Calculations on AcTe2S (space group Cmcm) (start: PBEsol) with G0W0@PBEsol yield a PBEsol+G0W0 quasiparticle lifetime of holes 2 eV below the Fermi level of 11.1 fs, a hole inelastic mean free path at 2 eV (G0W0 on top of PBEsol) of 5.5 nm and an electron inelastic mean free path at 5 eV (G0W0 on top of PBEsol) of 2.7 nm.
With G0W0@PBEsol, we obtain for 3R-TaS2 (space group R3m) (start: PBEsol) a PBEsol+G0W0 quasiparticle lifetime of holes 2 eV below the Fermi level of 3.0 fs, a hole inelastic mean free path at 2 eV (G0W0 on top of PBEsol) of 1.0 nm and an electron inelastic mean free path at 5 eV (G0W0 on top of PBEsol) of 0.5 nm.
Calculations on orthorhombic Cu3SeS2 (space group Imm2, orthorhombic) (start: PBEsol) with G0W0@PBEsol yield a PBEsol+G0W0 quasiparticle lifetime of holes 2 eV below the Fermi level of 2.4 fs, a hole inelastic mean free path at 2 eV (G0W0 on top of PBEsol) of 0.5 nm and an electron inelastic mean free path at 5 eV (G0W0 on top of PBEsol) of 3.4 nm.
Calculations on cubic HfSc3N4 (space group Pm-3m, cubic) (start: PBEsol) with G0W0@PBEsol (remark: a lower bound) yield a PBEsol+G0W0 quasiparticle lifetime of holes 2 eV below the Fermi level of 32.9 fs and a hole inelastic mean free path at 2 eV (G0W0 on top of PBEsol) of 15.1 nm.